Computed values

Formula & Case & Theory & Remark & Energy of the segregated solute minus that of the solute on a substitutional site in bulk Ru [eV] \\
\hline
Cu at the (10-12)[1-210] symmetric tilt grain boundary in hcp Ru & substituting for Ru 1.3 Å from the boundary plane, one solute atom per 0.69 nm² & r2SCAN meta-GGA & this method missed its lab check & -0.28 \\